## amorphous InGaZnO$_4$, O atom (bonded to 2 In and 1 Ga; 3.77 Å from the defect) (the lower in shift of 2 such) at interstitial H (charge +1; as a hydroxyl; nearest metals Ga at 2.3 Å, In at 2.7 Å, In at 2.8 Å, Ga at 2.8 Å and In at 3.0 Å)
r2SCAN results
remark: not checked against measurements; a learned potential made the glass; without the cell's charged background, about 0.2 eV higher per unit of positive charge; with the core hole its sign may differ
O 1s XPS binding energy shift (initial-state approximation) referenced to the mean of all O sites in the defect-free film: -0.23 eV
O 1s binding energy shift in the initial-state approximation, relative to the same atom without the defect: 0.15 eV